Simulation summary

A tantalum-for-hafnium substitution in cubic Hf4Co7Ge6 (space group Im-3m, no. 229) (1 of 8 replaced) was studied in r2SCAN, where its lattice constant a equals 7.763 Å, its mean distance from the doped site to its 12 nearest neighbours equals 2.742 Å and its change in volume per atom equals -0.609 %. Within LDA, cubic Cr6AlP (space group Pm-3, no. 200) is found to have a density of states within about 0.4 eV of the Fermi level of 0.698 states/eV per atom. Neutral vanadium on the ruthenium site in cubic V7Ru (space group Im-3m, no. 229) (32-atom host supercell, Ru-rich regime) was studied in SevenNet-l3i5 (machine-learned potential), where its formation energy equals -0.60 eV. tetragonal Sc5SiSe4 (space group I4/m, no. 87) was studied in LDA, where its density of states within about 0.4 eV of the Fermi level equals 0.457 states/eV per atom. Within r2SCAN-L, tetragonal BaIrRhP2 (space group I-4m2, no. 119) is found to have a density of states within about 0.4 eV of the Fermi level of 0.581 states/eV per atom. Within PET-MAD-S 1.6 (machine-learned potential), a bismuth-for-mercury substitution (site 1 of 4) in monoclinic MgCd3Hg4Te8 (space group Pm, no. 6) (1 of 8 replaced) is found to have a substitution energy of 0.65 eV. the (101) tetragonal Zr2N surface (space group I4_1/amd, no. 141) (8.1 Å thick film) was studied in WC, where its density of states within about 0.2 eV of the Fermi level equals 1.016 states/eV per atom. A scandium-for-calcium substitution in tetragonal CsCaP (space group P4/nmm, no. 129) (1 of 8 replaced) was studied in AM05 (remark: doubtful: it includes the strain energy of another functional's geometry), where its substitution energy equals 0.59 eV.